DFT results

Compound, Functional, Remark, Result
Mo(CH2CHCHCH2)* → Mo(CH2CHCHCH)* + H* on Mo(110), harmonic transition-state theory on r2SCAN+rVV10//rev-vdW-DF2, the same calculation in rev-vdW-DF2 missed its lab check on barriers, "log10 k_fwd (s⁻¹) at 200 °C 6.2; log10 k_fwd (s⁻¹) at 300 °C 7.4; log10 k_fwd (s⁻¹) at 400 °C 8.3; log10 kb (s⁻¹ per site, unit coverages) at 300 °C 2.9"
surface step RuCl4* + AlCl2* → AlCl3* + RuCl3* on the aluminum-terminated (100) face of RuAl, harmonic transition-state theory on r2SCAN+rVV10//rev-vdW-DF2, "the same calculation in rev-vdW-DF2 missed its lab check on barriers; the saddle is only one stage's, and another may be higher; DFT didn't follow the whole path", base-10 logarithm of the per-site forward rate constant in s⁻¹ at 200 °C and unit coverages 7.7; base-10 logarithm of the per-site forward rate constant in s⁻¹ at 300 °C and unit coverages 8.5; base-10 logarithm of the per-site forward rate constant in s⁻¹ at 400 °C and unit coverages 9.0
elementary step SiH2Br2* + * → SiHBr2* + H* on Mo3Si(110) with Si termination, harmonic transition-state theory on RPBE//rev-vdW-DF2, it probably has a faster way to split, "log10 k_fwd (s⁻¹) at 200 °C 9.3; log10 k_fwd (s⁻¹) at 300 °C 10.0; log10 k_fwd (s⁻¹) at 400 °C 10.6; log10 kb (s⁻¹ per site, unit coverages) at 300 °C 13.1; log₁₀ of the surface reaction probability per collision from the gas phase at 300 °C -0.4"
the reaction Ni(CH2CHCH2)* → Ni(CH2CCH2)* + H* on Si-terminated NiSi2(111), harmonic transition-state theory on RPBE//rev-vdW-DF2, "the barrier may be too low, as DFT didn't follow the whole path", "log10 k_fwd (s⁻¹) at 200 °C -2.7; log10 k_fwd (s⁻¹) at 300 °C 0.2; log10 k_fwd (s⁻¹) at 400 °C 2.2; log10 kb (s⁻¹ per site, unit coverages) at 300 °C 7.1"
decomposition of surface-bound CH3CH to surface-bound CH3 and CH on silicon-terminated TaSi2(10-12), harmonic transition-state theory on rev-vdW-DF2, this method missed its lab check on barriers, "log10 k_fwd (s⁻¹) at 200 °C -4.0; log10 k_fwd (s⁻¹) at 300 °C -1.0; log10 k_fwd (s⁻¹) at 400 °C 1.2; log10 kb (s⁻¹ per site, unit coverages) at 300 °C -5.3"
surface reaction cyclo[CCCCHCHCH](a) → CCHCHCHCC(a) on the Ir(211) facet, harmonic transition-state theory on rev-vdW-DF2, this method missed its lab check on barriers, log10 k_fwd (s⁻¹) at 200 °C 3.2; log10 k_fwd (s⁻¹) at 300 °C 4.9; log10 k_fwd (s⁻¹) at 400 °C 6.1; common logarithm of the rate constant of the back reaction in s⁻¹ at 300 °C 2.5
the reaction Hf(NH2)Cl4* → Hf(NH)Cl4* + H* on Hf/N-terminated HfN(100), harmonic transition-state theory on RPBE//rev-vdW-DF2, the program warned about an electronic state, "log10 k_fwd (s⁻¹) at 200 °C -1.1; log10 k_fwd (s⁻¹) at 300 °C 1.3; log10 k_fwd (s⁻¹) at 400 °C 3.0; log10 kb (s⁻¹ per site, unit coverages) at 300 °C -3.4"
the reaction ZnF2* → ZnF* + F* on Ru(0001), harmonic transition-state theory on RPBE//rev-vdW-DF2, no saddle was found on the path, "log10 k_fwd (s⁻¹) at 200 °C 13.0; log10 k_fwd (s⁻¹) at 300 °C 13.1; log10 k_fwd (s⁻¹) at 400 °C 13.1; log10 kb (s⁻¹ per site, unit coverages) at 300 °C 9.8; log₁₀ of the surface reaction probability per collision from the gas phase at 300 °C 0.0"